Task: estimate the r²SCAN+D4 result for Ta2Se in P4/nmm.
Answer: density 12.79 g/cm³, energy above competing phases -3 meV/atom and states at Fermi level 0.64 per eV per atom

Task: estimate the r²SCAN+rVV10 result for Sr3Ge2O7 in P2_1/m.
Answer: density 4.62 g/cm³, energy above competing phases 129 meV/atom and cohesive energy 5.40 eV/atom

Q: What does DFT (r2SCAN) give for PrVO4 in I41/amd?
A: The density is 4.77 g/cm³ and the energy above competing phases is -255 meV/atom.
In the lab, PrVO4 (I41/amd) shows a density of 4820 kg/m³.

Task: estimate the r²SCAN+rVV10 result for NdAuSb2 in P4/nmm.
Answer: density 9.66 g/cm³, energy above competing phases 35 meV/atom and states at Fermi level 0.30 per eV per atom

Task: estimate the r²SCAN+D4 result for Ho3AlC3 in Pmma.
Answer: density 7.64 g/cm³, energy above competing phases -2 meV/atom and states at Fermi level 0.28 per eV per atom

Q: What does DFT (r2SCAN) give for Ga9As8N in P1?
A: The density is 5.41 g/cm³, the energy above competing phases is 85 meV/atom and the cohesive energy is 3.35 eV/atom.

Q: What does r²SCAN+rVV10 give for melilite-type Ba2ZnGe2OS6?
A: The density is 3.89 g/cm³, the energy above competing phases is -9 meV/atom and the cohesive energy is 4.44 eV/atom.
In experiments on it, the density is 3.85 g/cm³ (tetragonal, calculated from lattice parameters, X-ray).

Task: estimate the r²SCAN+rVV10 result for Hg2GeTe4 in I-42m.
Answer: density 6.87 g/cm³, energy above competing phases 24 meV/atom and cohesive energy 2.33 eV/atom